Calculated properties

gaseous Sn(C9H16NS2)2(C4H9)2 (C9H16NS2 has SMILES CCN(C(=S)[S-])C1CCCCC1, C4H9 has SMILES [CH2-]CCC) (from the crystal with space group P-1, 2 formula units per primitive cell, an ordered model of a disordered crystal) was studied in rev-vdW-DF2, where its μ equals 2.75 D, its mean distance between bonded tin and sulfur atoms equals 2.581 Å and its mean distance between bonded tin and carbon atoms equals 2.188 Å.
F atom transfer from adsorbed SiF₂I₂ to the Si-terminated (112) surface of tetragonal WSi₂, leaving SiFI₂* was studied in optB88-vdW//rev-vdW-DF2 (remark: not checked against measurements; the surface itself rearranges), where its reaction energy with each species adsorbed separately equals -1.30 eV.
A Zn atom (bonded to 4 O at 1.91 to 1.98 Å) (the lower in coupling of 2 such) in a-InZnO (In:Zn = 1:5) (quenched structure 2, no defects) was studied in r²SCAN with semicore states (remark: such values missed their lab check; a learned potential made the glass), where its ⁶⁷Zn quadrupolar coupling constant C_Q equals 12.8 MHz.
The point defect Li_Mg in MgO (Fm3̄m, No. 225) (q = -1, defect density 1×10²⁰ cm⁻³, without phonon-carrier scattering) was studied in PBEsol (partly with r²SCAN force constants) + T-matrix and Boltzmann transport (remark: the same calculation in r2SCAN missed its lab check on dopants that give free carriers), where its lattice thermal conductivity at 300 K with defect scattering from the mass difference only equals 51.4 W/m-K.